[r²SCAN] As substituting for Si at the Σ13 (510)[001] symmetric tilt grain boundary in diamond-cubic Si, substituting for Si 3.5 Å from the boundary plane, charge +1, one solute atom per 1.51 nm² (remark: not checked against measurements; no finite-size charge correction): energy of the segregated solute minus that of the solute on a substitutional site in bulk Si = -0.10 eV